DFT results

Compound & System & Functional & Remark & Result \\
\hline
Si(111) with a full layer of H, one on each top Si atom & etch step (*Si)SiH2(OH) + HF(g) → *SiH + SiH2F(OH)(g) (HF breaking the last Si-Si back bond), 1.15 nm² cell & r2SCAN+rVV10 & - & zero-point correction to the activation barrier (from the adsorbed state) -0.12 eV; zero-point correction to the transition-state energy (relative to the separated reactants) -0.03 eV; zero-point correction to the adsorption energy before reaction 0.08 eV; zero-point correction to the reaction energy (from the separated reactants to the separated products) 0.02 eV \\
otherwise H-covered Si(001)-2×1, with its top three layers of Ge & reaction Cl* + H* → HCl(g) (recombinative desorption) at neighbouring atoms of two dimers in one row (Ge-Cl and Ge-H), 2.36 nm² cell & r2SCAN+rVV10 & the saddle may be that of another motion & zero-point correction to the activation barrier -0.07 eV \\